the polar Pca2₁ phase of Hf0.5Zr0.5O2 with 12.5 cat.% In and compensating vacancies on 3.12% of O sites (fully relaxed, single Hf14Zr14In4O62 SQS) was studied in r2SCAN+rVV10, where its effective coordination number of In equals 6.1, its mean bond length of In equals 2.182 Å, its effective coordination number of Hf equals 6.6, its mean bond length of Hf equals 2.128 Å, its effective coordination number of Zr equals 6.5 and its mean bond length of Zr equals 2.139 Å. Within r2SCAN+rVV10, polar o-HfO2 co-doped on the cation sublattice with In (12.5%) and Nb (12.5%) (fully relaxed, single Hf24In4Nb4O64 SQS) is found to have an effective coordination number of In of 6.5, a mean bond length of In of 2.191 Å, an effective coordination number of Hf of 6.7, a mean bond length of Hf of 2.129 Å, an effective coordination number of Nb of 6.4 and a mean bond length of Nb of 2.039 Å. Within r2SCAN+rVV10, monoclinic (P21/c) HfO2 with In on 6.25% of the cation sites and compensating vacancies on 1.56% of the O sites (stress-free, one quasi-random Hf30In2O63 cell) is found to have an effective coordination number of In of 6.0, a mean bond length of In of 2.168 Å, an effective coordination number of Hf of 6.7, a mean bond length of Hf of 2.124 Å, an effective coordination number of O of 3.4 and a mean bond length of O of 2.127 Å. Within r2SCAN+rVV10, the tetragonal (P42/nmc) phase of HfO2 doped with In on 6.25% of cation sites, with 1.56% of the O sites vacant for charge compensation (in-plane cell vectors of the polar phase's (111) plane scaled by -2% biaxial strain, own orientation of lowest energy, one special quasi-random Hf30In2O63 cell) (remark: the tetragonal cell is distorted, and is tetragonal only on average) is found to have an effective coordination number of In of 5.8, a mean bond length of In of 2.180 Å, an effective coordination number of Hf of 6.3, a mean bond length of Hf of 2.121 Å, an effective coordination number of O of 3.2 and a mean bond length of O of 2.125 Å.